First-principles data

## Mn_Ru at the RuAl(110)/α-quartz SiO2(0001) coincidence interface with O-terminated SiO2, 1 solute per 1.26 nm², 10:6 surface unit cell match, twist angle 0°, SiO2 strain 1.1% and -1%
DFT-r2SCAN results
remark: not checked against measurements; an idealized interface, with no sites tried inside the SiO2; the partner has distorted; the host has moments that may be an artifact; the interface was relaxed in a higher electronic state
segregation energy from a substitutional site in bulk RuAl (negative if bound) (most stable site): -1.51 eV

## manganese on Ru sites in the RuAl(110) / Si-terminated 3C-SiC(111) coincidence interface, 1 solute per 1.64 nm², 13:20 surface unit cell match, twist angle 16.1°, SiC strain 0.8% and -1.3%
DFT-r2SCAN results
remark: not checked against measurements; an idealized interface, with no sites tried inside the SiC
segregation energy from a substitutional site in bulk RuAl (negative if bound) (most stable site): -0.16 eV

## substitutional Ge on the Al site at the Σ3 (111)[1-10] symmetric tilt grain boundary of CsCl-type RuAl, on the Al site under the strongest compression, 1 solute/0.62 nm²
DFT-r2SCAN results
remark: not checked against measurements
segregation energy from a substitutional site in bulk RuAl (negative if bound): -0.01 eV

## Ti substituting for Ru at the coincidence interface of RuAl(110) with Ta-terminated WC-type TaN(0001), substituting for Ru 1.0 Å from the interface plane, one solute atom per 1.51 nm², matched at 6:10 surface cells, rotated by 24.7°, TaN strained by 1.6% and -0.5%
DFT-r2SCAN results
remark: not checked against measurements; an idealized interface, with no sites tried inside the TaN
segregation energy from a substitutional site in bulk RuAl (negative if bound): 0.20 eV

## Ta substituting for Al at the coincidence interface of RuAl(110) with Ti-terminated TiN(111), substituting on the most compressed Al site, one solute atom per 1.64 nm², matched at 13:21 surface cells, rotated by 11.3°, TiN strained by 1.7% and -1.2%
DFT-r2SCAN results
remark: not checked against measurements; an idealized interface, with no sites tried inside the TiN
segregation energy from a substitutional site in bulk RuAl (negative if bound): 0.33 eV